Computed values

| crystal | symmetry | case | theory | remark | result |
|---|---|---|---|---|---|
| Si<sub>0.5</sub>Ge<sub>0.5</sub>(100)-(2×1) surface, each dimer atom capped by one Cl | - | etch step (*Ge)(*Si)SiCl2 + HCl(g) → (*Si)SiCl3 + *GeH (HCl breaking the Si-Ge back bond; once the site has reacted with 1 HCl), A = 1.22 nm² per surface cell | RPBE//r2SCAN+rVV10 | not checked against measurements; includes the strain of a crowded layer; one random arrangement of the alloy; other bonds change too | energy change from the separated reactants to the product 1.29 eV |
| amorphous In-Ga-Zn oxide (In:Ga:Zn = 5:1:3) | - | O atom (bonded to 4 In at 2.16 to 2.30 Å), defect-free, quenched sample 2 | r2SCAN meta-GGA | such values missed their lab check; a learned potential made the glass; the sign means little, as η is near 1 | ¹⁷O C_Q -1.59 MHz; quadrupolar asymmetry parameter η<sub>Q</sub> 0.92 |
| wurtzite AlN | - | Al<sub>N</sub> defect, charge +3, spin 1/2, about C1 symmetry, nucleus: Al with 4 N at 1.87 to 1.91 Å, 4.68 Å from the atom with the most spin | r2SCAN on HSE06 geometries | this charge is never the stable one | quadrupole coupling constant C<sub>Q</sub>(²⁷Al) -3.64 MHz; spin density integrated over the atom's Voronoi cell 0.010 electrons |
| trigonal W<sub>2</sub>C (tungsten carbide) | P-31m | silver hopping between interstitial positions | r2SCAN meta-GGA | - | QTAIM (Bader) net atomic charge of Ag at the saddle point -0.37 e; local magnetic moment on Ag in the transition state 0.0 μ_B; relaxation volume ΔV<sub>rel</sub> at the transition state 17.9 Å3; d<sub>min</sub>(Ag-C) at the TS 2.41 Å; d<sub>min</sub>(Ag-W) at the TS 2.42 Å |
| tetragonal MgAl<sub>2</sub> intermetallic | I4<sub>1</sub>/amd | - | r2SCAN meta-GGA | not checked against measurements | open Fermi surface sheets as a percentage of total Fermi surface area 78 %; closed electron pocket share of the Fermi surface area 7 %; S<sub>h</sub>,closed/S<sub>FS</sub> (area ratio, closed hole pockets to total Fermi surface) 13 % |
| gas-phase reaction HfCpCl3 + Si(OH)(OSiH3)3 → Hf(OSi(OSiH3)3)CpCl2 + HCl | - | second reactant: a molecular model of a lone silanol; surface modeled: silica | ωB97X-D3(BJ) | - | activation entropy at 298 K and 1 bar relative to the separated reactants on the singlet surface -234.8 J/(mol K); ΔE<sub>ZPE</sub> (singlet TS minus separated reactants) -5.9 kJ mol⁻¹ |
| polar o-Hf<sub>0.5</sub>Zr<sub>0.5</sub>O<sub>2</sub> with 3.12% of the cations replaced by Zn and 1.56% of the O sites left vacant as compensation | - | (111) epitaxial film, 0% biaxial strain, alloy modeled by one Zr<sub>16</sub>Hf<sub>15</sub>ZnO<sub>63</sub> SQS | r2SCAN+rVV10 | not checked against measurements | computed band gap (counting any defect levels) 3.95 eV |
| the reaction CCHCHCHCHC* → CCHCHCCHC* + H* on Si-terminated C54-TiSi2(111) | - | - | rev-vdW-DF2 | not checked against measurements; the surface itself rearranges | reaction energy for separately adsorbed reactants and products -0.14 eV |
| CHC(CF3)O adsorbed on Cu(111) | - | - | rev-vdW-DF2 | this method missed its lab check | formation energy relative to CH<sub>4</sub>(g), H<sub>2</sub>O(g), HF(g) and H<sub>2</sub>(g) 5.60 eV |
| CF<sub>3</sub>COOH on Si(100)-(2×1) with each dimer atom capped by a single Cl | - | molecularly adsorbed at 0.85 per nm² | RPBE-D3//r2SCAN+rVV10 | not checked against measurements; at best metastable, as a reacted form is lower in r2SCAN+rVV10 | adsorption energy (negative if bound) -0.23 eV |
| amorphous Al<sub>2</sub>O<sub>3</sub> with 7.2×10¹⁴ OH/cm² | - | reaction Si2H6 → SiH2(SiH3)* + H*, 1.11 nm² surface unit cell, gas-phase pressure of 10 Pa | transition-state theory on optB88-vdW//r2SCAN+rVV10 | r2SCAN+rVV10 missed its lab check on sticking probabilities; a lower path may exist; a product has no bond to the surface, and might desorb; includes a surface proton's move; one patch of a glass that a learned potential made; the product can fall back, so it assumes a further step that takes 1 s; the saddle may be that of another motion; the slab has a lower form; with estimated vibrations | lg(r<sub>net</sub> / s⁻¹) per site, competing pathways excluded, T = 150 °C -9.6; lg(r<sub>net</sub> / s⁻¹) per site, competing pathways excluded, T = 250 °C -9.8; lg(r<sub>net</sub> / s⁻¹) per site, competing pathways excluded, T = 350 °C -10.4; lg(r<sub>net</sub> / s⁻¹) per site, competing pathways excluded, T = 450 °C -10.8 |
| cubic Mo<sub>3</sub>Al intermetallic | Pm-3n | F<sub>i</sub> defect | RPBE + defect scattering theory | not checked against measurements | residual resistivity increase per at.% of defects, dilute limit 24.6 μΩ cm per at.% |
| amorphous In-Zn oxide (In:Zn = 1:3) | - | O atom (neighbours Zn at 1.93 Å (which has 4 O), Zn at 2.03 Å (4 O), Zn at 2.11 Å (4 O), In at 2.15 Å (5 O); 2.37 Å from the defect) at an O vacancy holding one H (charge -1; as H on metal; the missing O was bonded to 1 In and 3 Zn; nearest metals Zn at 1.5 Å, Zn at 2.0 Å, Zn at 2.1 Å, In at 2.1 Å and In at 3.5 Å) | LAK on r2SCAN geometries | such values missed their lab check; a learned potential made the glass; it may ionize in a larger cell; metals trap two of the electrons, and in HSE06 such forms are almost never as stable as charge +1; the sign means little, as η is near 1 | ¹⁷O C_Q 2.72 MHz; quadrupolar asymmetry parameter η<sub>Q</sub> 0.86 |
| α-quartz SiO<sub>2</sub> | P3<sub>2</sub>21 | Cu<sub>i</sub>-C<sub>Si</sub> associate, charge +2, C1 symmetry, local vibrational mode: the 2nd highest of 2 | PBEsol at r2SCAN's lattice | its lab check passed, but had no case like this | harmonic frequency ω 1441 1/cm |
| polar orthorhombic (Pca21) HfO2 with Y on 3.12% of the cation sites, Sc on 3.12% of the cation sites and compensating vacancies on 1.56% of the O sites | - | stress-free, one quasi-random Hf30YScO63 cell, uniform polarization reversal with the polar and spacer layers swapping roles | HSE06 on r2SCAN+rVV10 geometries | not checked against measurements; may be too low, as this method's own top may lie elsewhere; another path to the same state is lower | switching barrier E<sub>b</sub> 56.5 meV per formula unit |
| CF<sub>3</sub> on clean Ru(0001) | - | molecularly adsorbed at 0.99 per nm² | vdW-DF2 | the same calculation in r2SCAN+rVV10 missed its lab check | adsorption energy (negative if bound) -2.06 eV |